Simulation summary

LaGeP2 (P-1) was studied in r2SCAN+rVV10, where its density equals 5.08 g/cm³, its energy above competing phases equals 82 meV/atom and its cohesive energy equals 4.73 eV/atom.

Within r²SCAN, Mn2BiAs (Pnma, #62) is found to have a bulk modulus of 51 GPa.

Within r2SCANh, Cs2Mn2InAsF6 (C2221) is found to have a magnetic moment of 0.00 μB/atom.

Within r²SCAN, Cu2Be2GeO5 (Cc, #9) is found to have a magnetic moment of 0.00 μB/atom.